Task: estimate the DFT (PBEsol) result for substitutional In on the Zn site (In_Zn) in calcium zinc arsenide (Ca3Zn2As4) in C2/m (1 of 8 replaced).
Answer: density of states within about 0.4 eV of the Fermi level 0.127 states/eV per atom